DFT results

formula & symmetry & case & method & remark & result & measured \\
\hline
trigonal Ge$_2$Ga$_2$Te$_5$ & P$\bar{3}$m1 & +1.2% biaxial strain in the (0001) plane & rev-vdW-DF2 & - & atomic volume 27.4 Å³/atom & - \\
monoclinic Hf$_2$Ti$_3$MoN$_6$ & Cm & - & PBE & - & N(E) within ~0.4 eV of E$_F$ 0.406 states/eV per atom & - \\
Bi$_2$Sb$_2$SeS$_2$Te$_3$ & - & 2D form & r²SCAN & - & E$_{vac}$ − E$_{CBM}$ 4.70 eV & - \\
trigonal Cd$_2$PI & P3m1 & - & PBEsol & - & atomic volume 31.0 Å³/atom & - \\
trigonal ZrTiVN$_3$ & P$\bar{3}$m1 & P-3m1 order with 0% unlike pairs & PBE & - & N(E) within ~0.4 eV of E$_F$ 0.548 states/eV per atom; energy relative to the ordered P3m1 structure 1.024 meV per atom & - \\
tetragonal WMoAgAl$_5$ & P4/mmm & +2.4% biaxial strain in the (100) plane & LAK & - & N(E) within ~0.2 eV of E$_F$ 0.128 states/eV per atom & - \\
tetragonal Ba$_2$PbHf$_3$O$_9$ & P4/mmm & at 5 GPa & PBE & - & calculated bandgap energy 3.50 eV & - \\
tetragonal ZnHgSe$_2$ & P$\bar{4}$m2 & - & PBE & - & B$_0$ 49 GPa & - \\
tetragonal Fe$_2$RuNi$_2$ & I4mm & - & PET-OMat-S (machine-learned potential) & - & atomic volume 11.8 Å³/atom & - \\
rhombohedral AgLiCl$_2$ & R$\bar{3}$m & +0.5% uniaxial strain along [0001] & PBEsol & without LO-TO splitting & highest-frequency Γ mode without LO–TO splitting 280 cm-1 & - \\
orthorhombic MgMn$_2$V$_2$O$_8$ & Amm2 & - & PBE+U & - & net magnetic moment μ 0.00 μB/atom & - \\
tetragonal MoFeGa & I4mm & - & SevenNet-0 (machine-learned potential) & doubtful: it relaxed to a cell whose proportions differ from the given one's by over 8% & atomic volume 13.6 Å³/atom & - \\
WC-type molybdenum mononitride & - & - & PBE & - & N(E) within ~0.2 eV of E$_F$ 0.527 states/eV per atom; mean Fermi speed 6.472 10⁵ m/s & - \\
Hf3CoPd2Ge3 & Amm2 & +1.5% shear strain between [010] and [100] & PET-OMat-S (machine-learned potential) & - & ΔE vs. the undeformed cell 0.981 meV per atom; shear stress τ 1.266 GPa & - \\
tetragonal PtCu & I4$_1$/amd & - & PBE & - & atomic volume 14.0 Å³/atom & - \\
MgSn4S3Se2 & Cm & - & LDA & doubtful: the gap is so narrow that the bands may be crossed or inverted & calculated minimum direct energy gap 0.458 eV & - \\
orthorhombic manganese monotelluride & Cmcm & - & PBEsol & - & N(E) within ~0.4 eV of E$_F$ 0.642 states/eV per atom; largest local spin magnetic moment μ$_{spin}$ 3.652 Bohr magnetons & MnTe (NiAs type, P63/mmc): ordered moment = 5 μB (for Mn) \\
orthorhombic Sr$_2$Ca$_2$Bi$_2$O & Imm2 & - & PBEsol & - & B$_0$ 39 GPa & - \\
cubic K2SiF6 & Fm-3m & -1.6% uniaxial strain along [001] & r²SCAN+D3(BJ) & - & m$_e$* 0.57 m₀ & - \\
cubic lead(II) titanate & Pm$\bar{3}$m & at 2.5 GPa & PBE & - & min. optical phonon freq. at Γ (imag. as negative) -162.9 cm-1 & - \\
hexagonal KCuO & P6$_3$/mmc & - & PBEsol & - & ΔE$_f$ -0.62 eV per atom & - \\
rhombohedral LuNiFeO$_4$ & R3m & - & PET-OMat-S (machine-learned potential) & - & G$_{VRH}$ 53.96 GPa; VRH-averaged elastic modulus E 144.6 GPa; elastic tensor component C$_{11}$ 224.0 GPa; elastic tensor component C$_{12}$ 138.4 GPa; elastic tensor component C$_{13}$ 107.8 GPa; elastic tensor component C$_{33}$ 207.4 GPa & - \\
monoclinic Hf$_2$ZrTi$_2$N$_5$ & Cm & -2.4% biaxial strain in the (010) plane & PBE & - & N(E) within ~0.2 eV of E$_F$ 0.385 states/eV per atom; mean biaxial stress (tension positive) -16.62 GPa & - \\
cubic BaSrTiSnO$_6$ & F$\bar{4}$3m & -3% biaxial strain in the (001) plane & rigid-ion Morse (force field) & - & ΔE vs. the undeformed cell 21.34 meV per atom; mean biaxial stress (tension positive) -9.212 GPa & - \\
rhombohedral KLiTa$_2$O$_6$ & R32 & - & PBE & doubtful: it includes the strain energy of another functional's geometry & ΔE$_f$ -2.61 eV per atom & - \\
Na2LiFe6F18 & P321 & - & PBE+U & - & net magnetic moment μ 0.11 μB/atom & - \\
orthorhombic Ti$_2$NbVO$_8$ & Pmmm & +1% biaxial strain in the (100) plane & PBEsol & - & net magnetic moment μ 0.13 μB/atom & - \\
orthorhombic InCu$_3$O$_2$ & Pmma & - & PBE & - & min. optical phonon freq. at Γ (imag. as negative) 20.84 cm-1 & - \\
orthorhombic TlScZr$_2$O$_6$ & Amm2 & on the lattice of TlAlZr2O6 & PBEsol & - & mean nearest-neighbor separation 2.006 angstrom; ⟨d$_{NN}$⟩ (Sc site, 5-fold coordination) 2.033 angstrom & - \\
tetragonal Ti$_2$Rh$_5$Cu$_2$Al$_5$ & P4mm & - & PBEsol & - & N(E) within ~0.4 eV of E$_F$ 0.496 states/eV per atom; spin polarization P close to the Fermi level 1.47 % & - \\
HfTa4C5 & C2/m & -2.4% uniaxial strain along [010] & PET-MAD-S 1.6 (machine-learned potential) & - & atomic volume 11.2 Å³/atom & - \\
hexagonal RuNbS$_4$ & P$\bar{6}$m2 & - & LDA & - & ΔE$_f$ -0.85 eV per atom & - \\